Computed values

## Cd2SeTe (P3m1, #156), Sb-for-Se substitution (Sb_Se) (site 3 of 3), 1 in every 9 substituted
DFT (PBE) results
remark: doubtful: the moment doesn't fit the electron count, so bands are partly filled on this k-mesh
calculated energy gap between occupied and unoccupied states: 0.000 eV

## VSe2 (P-3m1, #164)
DFT-LDA results
electronic density of states near the Fermi level (within about 0.2 eV): 0.798 states/eV per atom
mean magnitude of the group velocity on the Fermi surface: 3.066 10⁵ m/s
largest single-site spin moment (m_max): 0.000 Bohr magnetons

## InCu3O2 (P2)
DFT (PBE) results
remark: without LO-TO splitting
highest Γ-point phonon frequency: 626 cm^-1

## β-Y2Si2O7 (C2/m, #12), (110) face, film thickness 10.7 Å
DFT-LDA results
conduction band minimum below the vacuum level: 2.23 eV

## InZrCN (P4/mmm, #123), (110) face, film thickness 7.0 Å
DFT-LDA results
electronic density of states near the Fermi level (within about 0.2 eV): 0.290 states/eV per atom

## Nb2Mo2Se5Te3 (Pm)
DFT (PBE) results
electronic density of states near the Fermi level (within about 0.4 eV): 0.435 states/eV per atom

## Nb2WVO8 (Cmm2), (010) surface, 6.8 Å film
DFT (r2SCAN) results
remark: not the ground state
total magnetic moment per atom: 0.25 Bohr magnetons per atom

## HfFe6Ge6 (P6/mmm, #191), (10-11) face, film thickness 3.8 Å
DFT (PBEsol) results
remark: not the ground state
E_surf: 1.65 J m-2

## WN (P63mc, #186), (10-10) face, film thickness 5.0 Å
DFT (PBEsol) results
remark: doubtful: the cells may differ in a second way, such as a distortion that only some of them made, so their differences needn't come from the stated change
E_surf: 1.41 J m-2

## HfZr4O10 (I4/m)
MACE-MPA-0 (machine-learned potential) results
frequency of the lowest Γ-point optical mode (negative values denote imaginary frequencies): 91.68 cm^-1

## BiSbTe3 (R3m, #160), 2D slab, thickness 1 layer
r²SCAN+rVV10 results
calculated smallest direct gap: 1.182 eV

## Hg, film with its surfaces parallel to the (001) planes, approx. thickness 8 Å, Li instead of the outermost Hg
DFT (PBE) results
WF: 3.05 eV

## Ni (Fm-3m)
DFT (PBEsol) results
total magnetic moment per atom: 0.62 Bohr magnetons per atom
measured: saturation moment per atom 0.6 μB (fcc)

## rock-salt ScN (Fm-3m, #225)
r²SCAN+D3(BJ) results
Voigt–Reuss–Hill shear modulus: 173.6 GPa
Hill-averaged Young's modulus: 411.7 GPa
elastic stiffness constant C11: 435.3 GPa
elastic stiffness constant C12: 110.1 GPa
elastic stiffness constant C44: 181.3 GPa
Poisson's ratio from the Hill-averaged bulk and shear moduli: 0.186

## LaCuAl3 (I4mm)
DFT (PBEsol) results
heat of formation: -0.47 eV/atom

## SnGeN2 (Ima2, #46), (010) face, film thickness 3.8 Å
SCAN results
remark: doubtful: it includes the strain energy of another functional's geometry
E_surf: 1.21 J m-2